compound & system & functional & remark & core-level W 4f binding-energy shift (relative to the perfect crystal) [eV] & initial-state part of the W 4f shift (relative to the perfect crystal) [eV] & final-state (screening) part of the W 4f shift (relative to the perfect crystal) [eV] \\
\hline
2H-WSe2 & P-for-Se substitution adjacent to an interstitial H atom, 2H polytype, at the measured lattice, charge 0, atom: W with 1 P at 2.38 Å and 5 Se at 2.52 to 2.54 Å, 2.4 Å from the defect & r2SCAN ΔSCF & such values missed their lab check, which had only other elements & -0.14 & -0.17 & 0.03 \\